Computed values

Compound; Method; Remark; Rate per path of hopping in the easiest direction (25 °C) [s⁻¹]; Rate per path of hopping in the easiest direction (100 °C) [s⁻¹]; Rate per path of hopping in the easiest direction (250 °C) [s⁻¹]; Rate per path of hopping in the easiest direction (400 °C) [s⁻¹]
single rhodium atom on the (111) face of copper; transition-state theory on r2SCAN+rVV10; "this method missed its lab check on barriers; functionals disagree on its spin; only a scale, as the barrier is under 3 kT"; 5.9e+11; 7.6e+11; 1e+12; 1.2e+12